At the HSE06 level, the Nb-Mo-Ir compound NbMo2Ir [Ama2, No. 40] shows a calculated bandgap energy of 0.00 eV.
At the r2SCAN level, B3N2P [C222, No. 21] (under 6 GPa) shows a calculated bandgap energy of 1.66 eV.
According to optPBE-vdW, CuAu-ordered Al0.5Ga0.5N has a calculated bandgap energy of 2.70 eV.
At the PBEsol level, Sc2VZnN (scandium vanadium zinc nitride) [P4/mmm, No. 123] shows a calculated bandgap energy of 0.00 eV.
According to r2SCAN, the W-Ru-Co compound WRuCo2 [I-4m2, No. 119] has a calculated bandgap energy of 0.00 eV.
According to GW (G0W0@HSE06), CsSnTlCl6 (cesium tin thallium chloride) [P312, No. 149] has a calculated bandgap energy of 3.84 eV.
According to LDA, HAlSe2 [Cm, No. 8] has a calculated bandgap energy of 1.80 eV.
At the mBJ level, CdPb3SSeTe2 [Cm, No. 8] shows a calculated bandgap energy of 1.34 eV.
At the HSE12s level, TaNiIr2 [I-4m2] shows a calculated bandgap energy of 0.00 eV.
According to r2SCAN, B19′ NiTi (+2% axial strain along [100] at fixed cross-section) has a calculated bandgap energy of 0.00 eV. Experiment gives unstrained NiTi (martensite, P21/m) a band gap of 0 eV (metallic, no gap).
According to optB88-vdW, the Hg-Cu compound HgCu4 [I4/m, No. 87] (-2% uniaxial deformation along [110]) has a calculated bandgap energy of 0.00 eV.
At the GW (G0W0@r2SCAN) level, Ti2Pt2SnSi [R3m] shows a calculated bandgap energy of 1.21 eV.
According to revM06, GaAlB2P4 [Amm2, No. 38] ((001)-plane biaxial strain: -1%) has a calculated bandgap energy of 2.54 eV.
At the DSH level, Ca3Tl3Se2SCl3 [Cm, No. 8] shows a calculated bandgap energy of 3.89 eV.
According to PBEsol, the Y-Co-Al-Ga compound Y2Co4AlGa3 [Amm2, No. 38] (fixed Y2Rh4AlGa3 cell) has a calculated bandgap energy of 0.00 eV.
At the QSGW level, LiNbO3-type zinc metagermanate shows a calculated bandgap energy of 5.18 eV.
At the r2SCAN level, the Ti-Pt-Pd compound Ti2PtPd [P4/mmm, No. 123] shows a calculated bandgap energy of 0.00 eV.
According to HSE06, wurtzite GaN [P63mc] (-1% biaxial strain in the (10-10) plane) has a calculated bandgap energy of 3.28 eV. Experimentally, unstrained GaN (2H, P63mc) has a band gap of 3.44 eV (direct).
At the r2SCAN level, CsAuSe3 (cesium gold selenide) [C2/c, No. 15] ([001], [010] shear strain component = +2.4%) shows a calculated bandgap energy of 1.42 eV.
According to GW (G0W0@HSE06), CdCN2 [R-3m] (-0.5% biaxial strain in the (0001) plane) has a calculated bandgap energy of 4.28 eV.
At the OFR2 level, Zn2Cu [P4/nmm] (on the lattice of Ag2Cu) shows a calculated bandgap energy of 0.00 eV.
At the PBEsol level, Tl3NbO4 (thallium niobium oxide) [Imm2, No. 44] (under 4 GPa) shows a calculated bandgap energy of 1.90 eV.
According to LDA (VWN), ordered Sr0.5Ca0.5S [R-3m, No. 166] has a calculated bandgap energy of 2.21 eV.
According to EV93, Sr2MnSO6 [Fm-3m, No. 225] (remark: not the ground state) has a calculated bandgap energy of 1.14 eV.